First-principles data

Sn2PbO4 (space group P42/mbc) was studied in GGA-PBEsol, where its compression modulus equals 47 GPa.
Within RPBE, Si3As4 (space group P-43m) is found to have a compression modulus of 53 GPa.
Within PET-OMAD-S (machine-learned potential), ordered GaAs0.75P0.25 (space group P-43m) is found to have a compression modulus of 67 GPa.
ordered In0.5Al0.25Ga0.25Sb (space group I-42m) was studied in GGA-PBEsol, where its compression modulus equals 46 GPa.
ordered Hf0.5Zr0.25Ti1.25N (space group Amm2) was studied in PET-OMat-S (machine-learned potential), where its compression modulus equals 189 GPa.
Within PET-OMAD-S (machine-learned potential), Sc4PdPtCd2Zn4 (space group Cm) is found to have a compression modulus of 103 GPa.
calcium magnesium silicide (space group F-43m) was studied in DFT-LDA, where its compression modulus equals 48 GPa.
ordered Sc0.8In0.2N (space group R-3m) was studied in GGA-PBEsol, where its compression modulus equals 207 GPa.
CrFeTe2 (space group P-3m1) was studied in SevenNet-l3i5 (machine-learned potential), where its compression modulus equals 49 GPa.
YNbO4 (space group P21) was studied in MACE-MPA-0 (machine-learned potential), where its compression modulus equals 129 GPa.
LaYGeI2 (space group R3m) was studied in PBE+D3(BJ), where its compression modulus equals 26 GPa.
Within GGA-PBEsol, ordered AlP0.25Sb0.25As0.5 (space group I-4) is found to have a compression modulus of 70 GPa.